Calculated properties

Crystal & Space group & Functional & V/N [Å³ per atom] \\
\hline
Li$_3$BiSn$_2$O$_8$ & P4$_3$2$_1$2 & DFT (r2SCAN) & 11.9 \\